Si2 Zr1 (Cmcm, orthorhombic), Re<sub>Zr</sub> defect, chemical-potential range limited by precipitation of the pure elements or by vacancies forming spontaneously, without other compounds as competing phases
functional: RPBE on r²SCAN geometries
remark: not checked against measurements
defect formation energy of dissolved Re, Zr-rich chemical potentials, bulk Re reference: 2.99 eV
defect formation energy of dissolved Re, Si-rich chemical potentials, bulk Re reference: 1.33 eV

IrO2 (P42/mnm), B trapped at a vacancy of O, B next to 3 O, host Ir displaced off the lattice sites, including the vacancy's formation, B taken from B2H6 with release of H2, removed O referred to the pure element
functional: r²SCAN+rVV10 on rescaled r²SCAN geometries
remark: not checked against measurements
heat of solution without zero-point correction: 2.56 eV
ZPE-corrected solution energy (ZPE from r2SCAN): 2.25 eV

W_i in amorphous GeSe, charge state q = +3, electron chemical potential at midgap, average over the cells' most stable sites
functional: PBEsol on r²SCAN geometries
remark: not checked against measurements; a learned potential made the glass
solution energy relative to bulk W: 1.59 eV
E<sub>sol</sub> (ref. free W atom): -7.56 eV

Al3 Ni2 (P-3m1, trigonal), He<sub>i</sub> defect, He(g) → He at the minimum-energy site, neighbors: 8 Al, 6 Ni
functional: PBEsol on rescaled r²SCAN geometries
remark: not checked against measurements
heat of solution without zero-point correction: 1.51 eV
ZPE-corrected solution energy (ZPE from r2SCAN): 1.60 eV